Simulation summary

Task: estimate the DFT-r2SCAN result for Zn3Mo2N4 (P-3m1).
Answer: formation energy -0.3 eV per atom

Task: estimate the DFT-r2SCAN result for the (001) LiCu2NbS4 surface (I-4) (remark: may be polar).
Answer: surface energy σ 0.5 J/m²

Q: What does DFT-r2SCAN give for the (121) Zr3O surface (Imma)?
A: The work function Φ is 3.2 eV.

Q: What does DFT-HSE06 give for K7P3 (R-3m)?
A: The calculated smallest valence-to-conduction band separation at the same k-point is 0.53 eV.

Q: What does DFT-r2SCAN give for LuSc2V3Ge3 (Immm)?
A: The formation energy is -0.7 eV per atom.

Q: What does DFT-HSE06 give for Y2ScO3N (R3m)?
A: The calculated smallest valence-to-conduction band separation at the same k-point is 4.07 eV.

Task: estimate the r²SCAN+U result for Fe6InRh5O18 (P3).
Answer: modulus of rigidity (G) 81 GPa and modulus of elasticity 216 GPa

Q: What does DFT-HSE06 give for CsYMo2O8 (Pccm)?
A: The calculated energy band gap is 5.0 eV.

Task: estimate the DFT-r2SCAN result for Fe6Ni2Al (R-3).
Answer: highest magnetic moment on any atom 2.73 Bohr magnetons, spontaneous magnetization 1.91 T, Fermi-level spin polarization magnitude 58 % and magnetic energy difference ΔE = E_other − EFM (lowest-energy other order) 117 meV per magnetic atom

Q: What does DFT-r2SCAN give for Sr2NbMoO6 (I4/m)?
A: The highest magnetic moment on any atom is 1.36 Bohr magnetons, the spontaneous magnetization is 0.00 T and the magnetic energy difference ΔE = E_other − EFM (lowest-energy other order) is -169 meV per magnetic atom.

Q: What does r²SCAN+U give for V3(PO4)2 (C2/m)?
A: The ρ_calc is 4.25 g/cm^3 and the energy relative to competing phases is 20 meV per atom.

Task: estimate the DFT-r2SCAN result for Cr3Ni3Pd (Cmmm).
Answer: highest magnetic moment on any atom 2.95 Bohr magnetons, spontaneous magnetization 0.14 T and Fermi-level spin polarization magnitude 4 %

Task: estimate the DFT-r2SCAN result for SrN (C2/m).
Answer: calculated energy band gap 0.6 eV

Q: What does DFT-r2SCAN give for Ca2Fe6O11 (R-3m)?
A: The highest magnetic moment on any atom is 3.44 Bohr magnetons, the spontaneous magnetization is 0.00 T and the magnetic energy difference ΔE = E_other − EFM (lowest-energy other order) is -415 meV per magnetic atom.

Q: What does DD-r²SCANH with spin-orbit coupling give for CsPaSe3 (Pm-3m)?
A: The Eg^dir − Eg (DD-r2SCANH) is 0.00 eV.

Q: What does DFT-r2SCAN give for MgCr6Sn (Cmcm)?
A: The atomic volume is 16 Å³ per atom.

Task: estimate the r²SCAN+rVV10 result for Cu2MnHfS4 (Pc).
Answer: formation energy -1.0 eV per atom

Task: estimate the r²SCAN+rVV10 result for BiRuTaO7 (P21/c).
Answer: formation energy -1.8 eV per atom

Task: estimate the DFT-r2SCAN result for PdZrO3 (P-1).
Answer: magnetization M 0.0 Bohr magnetons per atom

Task: estimate the DFT-r2SCAN result for the (10-11) AgF3 surface (P6122) (remark: may be polar).
Answer: surface energy σ 0.3 J/m²

Task: estimate the DFT-HSE06 result for Pb2ZrTiO6 (I4mm).
Answer: calculated smallest valence-to-conduction band separation at the same k-point 3.87 eV

Task: estimate the r²SCAN+U result for CuCdO2 (C2/m) (temperature: 300) (remark: without scattering by spins).
Answer: largest principal value of the r2SCAN+U BTE lattice thermal conductivity tensor at 300 K 16.42 W m-1 K-1, average lattice thermal conductivity of the isotopically pure crystal at 300 K (BTE, r2SCAN+U) 12.29 W m-1 K-1, lattice thermal conductivity along the a axis at 300 K from the Boltzmann transport equation with r2SCAN+U 9.26 W m-1 K-1, lattice contribution to the thermal conductivity along b at 300 K (Peierls–Boltzmann equation, r2SCAN with a Hubbard U correction) 16.42 W m-1 K-1 and phonon thermal conductivity in the c direction at 300 K from the BTE with r2SCAN+U force constants 9.55 W m-1 K-1

Q: What does r²SCAN+rVV10 give for TiP3N6 (C2/c)?
A: The formation energy is -0.7 eV per atom.

Task: estimate the r²SCAN+DMFT at 600 K with a fixed double counting, paramagnetic result for MgFe2Ni3Sb3 (P63mc).
Answer: paramagnetic DMFT band gap 0.0 eV, largest DMFT instantaneous local moment m_inst along the spin quantisation axis 2.85 Bohr magnetons and largest long-lived local moment of the paramagnet along a single axis from dynamical mean-field theory 2.71 Bohr magnetons